Calculated properties

rev-vdW-DF2 run on monoclinic Sn2PtS4Se2 [C2/m, no. 12], (100) plane strained biaxially by -1% finished: strain energy per atom = 0.999 meV atom⁻¹, half-trace of the in-plane stress tensor (compression negative) = -0.703 GPa
MACE-MPA-0 (machine-learned potential) run on cubic ScPtPdIn [F-43m, no. 216], (111) plane strained biaxially by -1.2% finished: strain energy per atom = 3.876 meV atom⁻¹, half-trace of the in-plane stress tensor (compression negative) = -2.953 GPa